Simulation summary

monoclinic ZrO2 in P21/c, Nb on Zr's site | r²SCAN with HSE06 band edges | zero-phonon line energy E_ZPL for capture of a hole by the defect with charge 0 3.78 eV | reorganisation energy λ for hole capture by a centre of charge 0 0.80 eV | average phonon energy for hole capture in charge state 0 79 meV | lower bound on the electron–phonon coupling strength (Huang–Rhys S) for hole capture at defect charge 0 10.1 | classical energy barrier for hole capture by multiphonon emission at charge 0 2.75 eV | emission maximum assuming radiative hole capture by a center of charge 0 2.97 eV
FeGa2S4 in P-3m1 | r²SCAN+rVV10 | total magnetic moment per atom 0.00 Bohr magnetons per atom
(10-1)-oriented monoclinic Li2Cu2TeO6 surface in C2/m, No. 12, O termination above 2 O, from the bulk band edges | r2SCAN meta-GGA | electron affinity 4.47 eV
HfSiO4 in I41/amd, N on O's site next to a vacancy of O | HSE06 hybrid DFT (remark: shallow levels aren't counted) | most negative stable charge state -3 e
Dy3CoGaSe7 in P63, (10-10) surface, ending in half a plane of Co over Se, Se, Se, Dy, Dy, Se, GaSe, Dy, Se, Se, Se, Se, Dy, GaSe, Se, Dy, Dy, Se, Se, Se and 2 Co, from the bulk band edges | HSE06 hybrid DFT (remark: 4f levels left out) | valence band maximum below the vacuum level 6.03 eV
orthorhombic intermetallic NbCoRuPt in Pmmm, No. 47 | r2SCAN meta-GGA | total magnetic moment per atom 0.00 Bohr magnetons per atom
monoclinic BaSi7N10 in Pc, No. 7, antisite Si on the N sublattice, 2a site at (0.22, 0.16, 0.34) | r²SCAN with HSE06 band edges (remark: further charges may be stable) | emission FWHM at 300 K for hole capture in charge state -1 0.55 eV
beta-moly disilicide, Si monovacancy, growth conditions giving the lowest defect formation energy | r²SCAN with HSE06 band edges (remark: further charges may be stable) | defect formation energy E^f for a mid-gap Fermi level -0.45 eV
Mn0.5Cr0.5B4 in Pnnm, No. 58, random alloy | r2SCAN meta-GGA | cell volume per atom 7.2 A^3/atom
triclinic BaV8O21 (barium vanadium oxide) in P-1, No. 2, substitutional Ni on the vanadium site, atomic position 2i: 0.46, 0.18, 0.08 | r²SCAN with HSE06 band edges (remark: further charges may be stable) | (+3/+2) defect level above the top of the valence band 0.98 eV | (+3/+2) defect level below the bottom of the conduction band 1.43 eV | (+2/+1) defect level above the top of the valence band 1.15 eV | (+2/+1) defect level below the bottom of the conduction band 1.27 eV | (+1/−1) defect level above the top of the valence band 1.50 eV | (+1/−1) defect level below the bottom of the conduction band 0.91 eV
orthorhombic BaGa4O7 (barium gallium oxide) in Pmn21, No. 31, self-trapped hole | r2SCAN meta-GGA | polaron binding energy 0.92 eV | level position above the VBM 2.14 eV | distortion energy E_dist 1.22 eV | hopping barrier 0.41 eV
Pd2MnIn in Fm-3m, (100) surface, ending in half a plane of MnIn over 2 Pd | r2SCAN meta-GGA | direction-averaged surface stress (tensile positive) 1.8 N/m
CdGa2SnAs4 in I-42m | r²SCAN+rVV10 | computed bandgap 0.27 eV
Pr3SbO7 in Cmcm, (001) surface, ending in Pr2O3 over 2 O, from the bulk band edges | r2SCAN meta-GGA (remark: 4f levels left out) | valence band maximum below the vacuum level 4.46 eV
rhombohedral Ba2SrWO6 (barium strontium tungsten oxide) in R-3, No. 148, antisite W on the Sr sublattice | HSE06 hybrid DFT | (+5/+4) defect level above the top of the valence band 0.19 eV | (+5/+4) defect level below the bottom of the conduction band 4.25 eV
Sr4AlNbO8 in P21/c, interstitial H, in the growth that favours it most | r²SCAN with HSE06 band edges | defect formation energy of the +1 charge state for EF at the valence band edge -2.12 eV | defect formation energy of the -1 charge state for EF at the valence band edge 5.37 eV